First-principles data

Formula & Space group & Functional & Formation energy [eV/atom] \\
\hline
LiVRh2 & Fm-3m & r2SCAN meta-GGA & -0.5 \\
YbIrSn & P$\bar{6}$2m, no. 189 & r2SCAN meta-GGA & -0.8 \\
Ta$_2$CCl$_2$ & R$\bar{3}$m, no. 166 & r2SCAN+rVV10 & -1.1 \\
ThMnPN & P4/nmm, no. 129 & r2SCAN meta-GGA & -1.5 \\